Computed values

orthorhombic AgAuBr6Cs8 (space group Immm)
functional: AM05
calculated band gap E_g: 2.40 eV

AuAg5Zn6 (space group C2/m), (100) surface, 20.3 Å film
functional: HSE06 hybrid DFT
electronic density of states near the Fermi level (within about 0.2 eV): 0.249 states/eV per atom

triclinic Nb3Se5 (space group P1), neutral V(Se) (site 7 of 10), 48-atom cell, Nb-rich
functional: GGA-PBEsol
formation enthalpy: 1.57 eV

tetragonal Ge7Rh5 (space group I4mm)
functional: r2SCAN meta-GGA
electronic density of states near the Fermi level (within about 0.4 eV): 0.396 states/eV per atom

orthorhombic Ag2AsS4Tl(100) surface (space group I222), 10.0 Å film
functional: HSE06 hybrid DFT
calculated lowest direct bandgap: 2.467 eV

cubic CIn2Y6(111) surface (space group Fm-3m), 16.8 Å film
functional: r2SCAN meta-GGA
electronic density of states near the Fermi level (within about 0.2 eV): 0.688 states/eV per atom

tetragonal La2Sr(110) surface (space group I4/mmm), 5.3 Å film
functional: AM05
remark: doubtful
electronic density of states near the Fermi level (within about 0.2 eV): 1.836 states/eV per atom

hexagonal Al3CoNb2(10-10) surface (space group P63/mmc), 4.4 Å film
functional: WC
remark: doubtful: it includes the strain energy of another functional's geometry
specific surface energy: 2.30 J/m²

cubic Ba4Sb3 (space group I-43d), neutral Sb(i), 28-atom cell
functional: HSE06 hybrid DFT
electronic density of states near the Fermi level (within about 0.4 eV): 0.287 states/eV per atom

trigonal HfPtTe6Zr (space group P3m1), neutral V(Te) (site 5 of 6), 36-atom cell, from the pure elements
functional: optB88-vdW
remark: doubtful: it includes the strain energy of another functional's geometry
formation enthalpy: 1.67 eV

Cd4ZnTe5 (space group Cm), neutral Te vacancy (site 1 of 5), 30-atom cell, from the pure elements
functional: r2SCAN+D3(BJ)
formation enthalpy: 2.90 eV

CoAu2AgIn (space group P3m1), (11-20) surface, 6.5 Å film
functional: r2SCAN meta-GGA
remark: doubtful: the cells may differ in a second way, such as a distortion that only some of them made, so their differences needn't come from the stated change
specific surface energy: 0.89 J/m²

Ca3N2 (space group R-3c), (10-10) surface, 7.1 Å film
functional: PBEsol+D3(BJ)
ionization energy: 2.17 eV

monoclinic Al4CoNiPt4Ti2 (space group Cm)
functional: GGA-PBEsol
bulk modulus: 191 GPa

cubic BaO6ScSrTi (space group F-43m)
functional: AM05
formation energy from the elements: -2.96 eV atom⁻¹

trigonal CuHfInNi (space group P-3m1), Ta(Hf), 1 in 8
functional: HSE06 hybrid DFT
electronic density of states near the Fermi level (within about 0.4 eV): 0.378 states/eV per atom

Sn2SSe3 (space group Cm)
functional: rVV10
remark: without LO-TO splitting
highest Γ-point phonon frequency: 274 cm^-1

tetragonal IrO4Ti(110) surface (space group I41md), 9.3 Å film
functional: GGA-PBEsol
E_vac − E_F: 6.56 eV

monoclinic BaGeNiSi (space group Pm)
functional: DFT-LDA
electronic density of states near the Fermi level (within about 0.4 eV): 0.614 states/eV per atom

LaHfSbO6 (space group P312)
functional: SevenNet-l3i5 (machine-learned potential)
bulk modulus: 125 GPa

tetragonal Fe8Mn(100) surface (space group I4/mmm), 8.4 Å film
functional: GGA-PBEsol
magnetic moment per atom: 2.14 μB per atom

FePbO3 (space group R-3)
functional: r2SCAN+rVV10
unit-cell edge length a: 5.088 Å
ρ: 7.084 g/cc
average nearest-neighbor distance ⟨d_NN⟩: 1.981 Å
average bond length from Fe to its 6 closest atoms: 1.919 Å

InGa2Al3Sb6 (space group Cm), Si substituting for Ga (site 2 of 2), 1 in 6
functional: r2SCAN meta-GGA
unit-cell edge length a: 14.61 Å
cell length b: 4.404 Å
c-axis lattice parameter: 12.48 Å
average nearest-neighbor distance at the 4-coordinate dopant site: 2.640 Å
lattice volume change on a per-atom basis: 0.436 %

monoclinic SbSc6Se5(010) surface (space group C2/m), 17.4 Å film
functional: r2SCAN meta-GGA
average nearest-neighbor distance ⟨d_NN⟩: 2.694 Å
film thickness measured between the outermost atomic centers: 15.86 Å
shortest interatomic distance: 2.580 Å